Calculated properties

InC (0001) surface (#194), thickness t = 12.5 Å by revPBE+D3(BJ) => work function 4.19 eV
B2 AlRu (110) surface, thickness t = 10.5 Å by BLYP => work function 4.35 eV
SnGeTe2Se2, sheet by MS2 => work function 5.17 eV
Y$_2$BNBr$_2$, point defect O$_\text{N}$ in a sheet, 1-in-4 replacement by PW91 => work function 4.52 eV
CeAgSb$_2$ (100) surface (#129), thickness t = 8.7 Å by GGA-PBEsol => work function 4.02 eV
Y$_2$Al$_3$As$_2$ (001) surface (#12), thickness t = 14.0 Å by LDA => work function 3.89 eV
Zr2TeSSe2, free-standing 2D crystal by GGA-PBE (remark: doubtful) => work function 5.02 eV
Ru$_2$GeSi (100) surface (#4), thickness t = 19.2 Å by GGA-PBE => work function 4.59 eV
Nb$_2$CN (100) surface (#44), thickness t = 6.0 Å by r²SCAN => work function 4.03 eV
PtNiSi (100) surface (#119), thickness t = 5.8 Å by GGA-PBE => work function 4.85 eV
TiNiSi$_2$ (100) surface (#31), thickness t = 9.5 Å by r²SCAN => work function 4.34 eV
WMo$_2$ (001) surface (#69), thickness t = 13.3 Å by GGA-PBEsol => work function 4.62 eV
PbSnSb$_2$ (11$\bar{2}$0) surface (#187), thickness t = 10.3 Å by GGA-PBE => work function 4.36 eV
AuCu3-type YIn$_3$ (111) surface (#221), thickness t = 7.9 Å by LDA => work function 4.18 eV
Ti4C3N (R-3m), (11-20) surface, 4.6 Å film by r²SCAN => work function 3.94 eV
RuAg$_2$ (111) surface (#225), thickness t = 7.2 Å by GGA-PBEsol => work function 4.88 eV
Hf$_3$C$_2$N (001) surface (#71), thickness t = 19.4 Å by GGA-PBEsol => work function 3.81 eV
Sr$_4$PdPb (100) surface (#31), thickness t = 5.3 Å by r²SCAN => work function 2.23 eV
TiGeSb (100) surface (#129), thickness t = 9.2 Å by GGA-PBE => work function 4.30 eV
3R-niobium disulfide, 2D slab, 2 monolayers by rVV10 => work function 6.26 eV
HfTiN$_2$ (10$\bar{1}$0) surface (#164), thickness t = 10.5 Å by LDA => work function 4.31 eV
Cu3Au-type Ag$_3$Au (111) surface, thickness t = 9.6 Å by GGA-PBE => work function 4.57 eV
TaNbP$_2$ (100) surface (#44), thickness t = 8.3 Å by HSE => work function 4.83 eV
CaMnSi (100) surface (#129), thickness t = 5.9 Å by RPBE => work function 2.46 eV
Na$_4$PdPtAs$_4$ (100) surface (#12), thickness t = 6.8 Å by PW91 => work function 2.14 eV
LaCu$_2$In (110) surface (#225), thickness t = 9.6 Å by GGA-PBEsol => work function 3.06 eV
PtAu3 (C2/m), (010) surface, 7.1 Å film by GGA-PBEsol => work function 5.16 eV
AlWRu (11$\bar{2}$0) surface (#156), thickness t = 5.7 Å by GGA-PBE => work function 4.27 eV
NbTa (Cmmm), (100) surface, 6.5 Å film by GGA-PBE => work function 3.71 eV
Zr$_2$Ag (001) surface (#139), thickness t = 6.1 Å by GGA-PBE => work function 3.72 eV
VWSi$_4$ (010) surface (#65), thickness t = 11.7 Å by GGA-PBEsol => work function 4.37 eV
AlCu (11$\bar{2}$0) surface (#187), thickness t = 8.4 Å by LDA => work function 4.14 eV